Simulation summary

* antipolar Pbca phase of Hf₀.₅Zr₀.₅O₂ with Mg substituted on 3.12% of the cation sites and 1.56% of the O sites vacant for charge compensation, clamped to the polar phase's (111) plane at +3% biaxial strain, in its own lowest orientation, one quasi-random Zr16Hf15MgO63 cell: r²SCAN+rVV10 CN_eff(Mg) 5.7, average bond distance of Mg to its bonded neighbors 2.159 angstrom, CN_eff(Hf) 6.7, average bond distance of Hf to its bonded neighbors 2.147 angstrom, CN_eff(Zr) 6.6, average bond distance of Zr to its bonded neighbors 2.166 angstrom
* polar orthorhombic (Pca21) ZrO2 with Mg on 3.12% of the cation sites and compensating vacancies on 1.56% of the O sites, (111) film at -2% biaxial strain, one quasi-random Zr31MgO63 cell: r²SCAN+rVV10 CN_eff(Mg) 5.5, average bond distance of Mg to its bonded neighbors 2.085 angstrom, CN_eff(Zr) 6.7, average bond distance of Zr to its bonded neighbors 2.130 angstrom, CN_eff(O) 3.4, average bond distance of O to its bonded neighbors 2.128 angstrom